First-principles data

GeOs₂S₄Si in No. 1 was studied in DFT (r2SCAN), where its theoretical band gap equals 0.11 eV.

AlNO₂Zn₂ in No. 36 was studied in r2SCANh, where its theoretical band gap equals 3.11 eV.

Within at 0 K, r2SCAN, Ag₂LiS₄Sb in No. 31 is found to have a largest clamped Pockels coefficient r of 6.20 pm/V, a largest clamped n³r of 99.6 pm/V and a clamped n³r over the permittivity along the field in the best direction of 11.46 pm/V.

Within DFT (r2SCAN), HfO2 in P42/nmc is found to have a bulk modulus of 201 GPa. In experiments on HfO2 (PbCl2 type, Pnma), the bulk modulus is 340 GPa.